Calculated properties

According to SCAN0, MgIn2SnO6 (P-3m1, #164) has a computed band gap of 2.46 eV.
According to HSEsol, C6H18N8O6S2 (P-1) has a computed direct gap Eg,dir of 4.254 eV.
At the r²SCAN level, TiPdAu (I4mm) (-1% uniaxial strain along [110]) shows a lattice parameter a of 3.340 Å, a lattice parameter c of 8.565 Å, a volumetric mass density of 12.21 g/cm3, an avg. NN distance rNN of 2.710 Å, a minimum first-shell distance around Pd of 2.691 Å and a longest center-to-vertex distance in the Pd coordination polyhedron of 2.971 Å.
At the r²SCAN level, BaBiF6 (R-3m, #166) (under an applied pressure of 4 GPa) shows a D(E) averaged from about 0.2 eV below to about 0.2 eV above EF of 0.417 states/eV per atom.
According to PET-MAD-S 1.6+D3(BJ) (machine-learned potential), In4S4TeSe (Cm, #8) has an average volume per atom of 24.4 Å3/atom.
According to DFT-LDA, WCo4Pt (F-43m) has a computed band gap of 0.00 eV.
At the HSE level, Hf5Ni4Ge (P4/mmm) (remark: doubtful: it includes the strain energy of another functional's geometry) shows a formation energy from the elements of -0.34 eV/atom.
According to GGA-PBEsol, La2Ag3Al (Fmmm, #69) (remark: without LO-TO splitting) has a maximum zone-center phonon frequency (no LO-TO splitting) of 264 cm⁻¹.
At the GGA-PBEsol level, Mo2HfVN4 (R3m, #160) shows a D(E) averaged from about 0.2 eV below to about 0.2 eV above EF of 0.511 states/eV per atom, a spin polarization near the Fermi level of 11.96 % and a maximum local spin moment of 0.545 Bohr magnetons.
According to DFT-LDA, Zr3Au5 (P4/mmm, #123) has a D(E) averaged from about 0.2 eV below to about 0.2 eV above EF of 0.658 states/eV per atom.
At the r²SCAN+D3(BJ) level, In3GaSe3S (R3m, #160) (under +3.6% shear between [11-20] and [0001]) shows a directionally averaged hole effective mass (harmonic mean) of 0.265 m0, an energy relative to the unstrained structure of 1.015 meV per atom and a shearing stress (τ) of 0.331 GPa.
At the r²SCAN level, Au5Zn3 (P4/mmm, #123) (+0.5% equibiaxial strain in (001)) shows a D(E) averaged from about 0.2 eV below to about 0.2 eV above EF of 0.224 states/eV per atom, an energy relative to the unstrained structure of 0.194 meV per atom and an average in-plane stress (tensile positive) of 0.410 GPa.
At the WC level, CoCu (Pm-3m) (at 10 GPa) shows a D(E) averaged from about 0.2 eV below to about 0.2 eV above EF of 0.813 states/eV per atom, an average Fermi velocity of 3.404 10⁵ m/s, a spin polarization near the Fermi level of -69.19 % and a maximum local spin moment of 1.409 Bohr magnetons.
According to PET-MAD-S 1.6 (machine-learned potential), Ag2SiTe3 (Imm2, #44) (remark: without LO-TO splitting) has a maximum zone-center phonon frequency (no LO-TO splitting) of 359 cm⁻¹.
According to HSE, TiSnPtS6 (P-31c) has a computed band gap of 1.47 eV.
According to r²SCAN, K2LiScBr6 (I4/m) (+1.5% biaxial strain in the (001) plane) has an energy relative to the unstrained structure of 1.195 meV per atom and an average in-plane stress (tensile positive) of 0.430 GPa.
According to GGA-PBEsol, SrZn2Sb2 (P-3m1, #164) (+1.2% axial strain in the [1-100] direction) has a D(E) averaged from about 0.2 eV below to about 0.2 eV above EF of 0.049 states/eV per atom, an energy relative to the unstrained structure of 0.813 meV per atom and a uniaxial stress σ (positive in tension) of 0.897 GPa.
At the GGA-PBEsol level, CsSnTe2 (I4/mcm) shows a formation energy from the elements of -0.55 eV/atom.
At the PET-MAD-S 1.6 (machine-learned potential) level, cubic ScPb2TaO6 (under an applied pressure of 6 GPa) shows an average volume per atom of 13.0 Å3/atom.
At the GGA-PBEsol level, TiMoPtSi3 (Amm2, #38) (+1.2% axial strain in the [001] direction) shows an average volume per atom of 14.4 Å3/atom.
According to r²SCAN, RhPt5Cu4 (P4/mmm, #123) has a D(E) averaged from about 0.2 eV below to about 0.2 eV above EF of 1.063 states/eV per atom, a polycrystalline shear modulus in the Voigt-Reuss-Hill approximation of 71.38 GPa, an E_Hill of 193.7 GPa, an elastic constant C11 of 350.3 GPa, an elastic constant C12 of 158.8 GPa and an elastic constant C13 of 192.3 GPa.
According to rMS-RPBEl, SrMoSe3 (Pm-3m) has a computed band gap of 0.00 eV.
According to r²SCAN, CaCoS2O8 (C2/m, #12) (-1% axial strain in the [100] direction) has a net spin moment of 0.25 μB/atom.
According to r²SCAN, MoMnIrGe (F-43m, #216) (+2% axial strain in the [001] direction) (remark: doubtful) has a D(E) averaged from about 0.2 eV below to about 0.2 eV above EF of 0.321 states/eV per atom, an average Fermi velocity of 3.112 10⁵ m/s, a spin polarization near the Fermi level of 80.43 %, a maximum local spin moment of 3.289 Bohr magnetons, an orbital magnetic moment of the most magnetic element of 0.048 Bohr magnetons and an energy relative to the unstrained structure of 3.498 meV per atom.